## H interstitial at SiO2/4H-SiC interfaces on the two polar faces, 2.0 Å into the amorphous SiO2 from interface 2, the C face, (000-1), of 4H-SiC against SiO2, bonded to 1 O at charge +1, bonded to 1 C at charge -1
r2SCAN meta-GGA results
remark: one site in one model; shallow levels aren't counted; the H stays a proton, with its electrons on the stack's own atoms; its depth differs with its charge
stable charge with the Fermi level at the VBM of 4H-SiC: 1 e
stable charge with the Fermi level at the CBM of 4H-SiC: -1 e